First-principles data

With PET-MAD-S 1.6 (machine-learned potential), we obtain for Ga₄V₈BC₃ (space group R3m) (biaxially strained by +1.6% in the (0001) plane, cell otherwise fixed) an elastic strain energy of 6.242 meV per atom and a mean in-plane stress σ∥ (positive = tensile) of 5.002 GPa.

With r2SCAN, we obtain for AuY₄AsSe₂ (space group P2/m) (uniaxially strained by -0.8% along [010]) a unit cell dimension a of 7.149 Å, a lattice constant b of 4.024 Å, a cell length c of 7.233 Å, a density of 6.609 g/cc, an avg. NN distance rNN of 2.894 Å and a shortest center-to-vertex distance in the Au coordination polyhedron of 2.893 Å.